{"compound": "unsupported (001) nanosheet comprising 6 cationic layers of orthorhombic Pca21-HfO2", "system": "polar axis [001], 2 HCl added to each side of the 26 Å² surface cell, positive and negative refer to the as-cut polarization", "method": "r2SCAN+rVV10", "remark": "not checked against measurements; the film left that phase as it relaxed, and what it became depends on the search", "effective co-ordination number of cation layer 1, counting inwards from the face with positive bound polarisation charge": 6.7, "effective co-ordination number of cation layer 2, counting inwards from the face with positive bound polarisation charge": 6.8, "effective co-ordination number of cation layer 3, counting inwards from the face with positive bound polarisation charge": 6.8, "effective co-ordination number of cation layer 4, counting inwards from the face with positive bound polarisation charge": 6.8, "effective co-ordination number of cation layer 5, counting inwards from the face with positive bound polarisation charge": 6.8, "effective co-ordination number of cation layer 6, counting inwards from the face with positive bound polarisation charge": 6.7}
{"compound": "unsupported (101) nanosheet comprising 4 cationic layers of orthorhombic Pca21-Hf0.5Zr0.5O2", "system": "spontaneous polarization along c, Hf and Zr on alternating atomic planes, 1 F⁻ per 37 Å² added at the positive surface with an equal number of O exchanged for F at the negative one", "method": "r2SCAN+rVV10", "remark": "not checked against measurements", "effective co-ordination number of cation layer 1, counting inwards from the face with positive bound polarisation charge": 5.1, "effective co-ordination number of cation layer 2, counting inwards from the face with positive bound polarisation charge": 6.8, "effective co-ordination number of cation layer 3, counting inwards from the face with positive bound polarisation charge": 6.7, "effective co-ordination number of cation layer 4, counting inwards from the face with positive bound polarisation charge": 4.7}
{"compound": "a free-standing (111) film of 3 cation layers cut from polar orthorhombic (Pca21) ZrO2", "system": "polar axis c, with 4 H2O taken up on each face per 46 Å² cell", "method": "r2SCAN+rVV10", "remark": "not checked against measurements", "effective co-ordination number of cation layer 1, counting inwards from the face with positive bound polarisation charge": 6.4, "effective co-ordination number of cation layer 2, counting inwards from the face with positive bound polarisation charge": 6.4, "effective co-ordination number of cation layer 3, counting inwards from the face with positive bound polarisation charge": 6.5}